First-principles data

Compound  Space group  Method  Birefringence at 589 nm, if that lies below the direct gap  Refractive index at 589 nm, if that lies below the direct gap
ZnSnO2  #14  r²SCAN with independent particles and HSE06's gap, at 589 nm  0.049  2.23
francium hydride (FrH)  #194  r²SCAN with independent particles and HSE06's gap, at 589 nm  0.019  1.73
BaCu2O4  #65  r²SCAN+rVV10 with independent particles and HSE06's gap, at 589 nm  0.773  2.19
Rb3MgTiBr9  #182  r²SCAN with independent particles and HSE06's gap, at 589 nm  0.018  2.02